Simulation summary

gas-phase abstraction Pt(CH3)2(cod) + Br → Pt(CH2)(CH3)(cod) + HBr, cod: 1,5-cyclooctadiene by ωB97X-D3(BJ) => entropy change from separated reactants to the transition state on the doublet potential energy surface at 298 K and 1 bar -115.1 J/(mol K), zero-point energy correction to the activation enthalpy from separated reactants (doublet pathway) -14.8 kJ/mol
polar orthorhombic HfO2 [Pca2_1, no. 29], Y at the Hf position neighboring C at the O position (YHf–CO), charge 0, spin 1/2, on the O site with 4 Hf at a mean 2.18 Å, about C1 symmetry, nucleus: O with 3 Hf at 2.04 to 2.14 Å, 2.68 Å from the atom with the most spin by HSE06 (remark: the electron may be partly the host's own) => spin-up minus spin-down p occupation in the atom's PAW sphere 0.025 electrons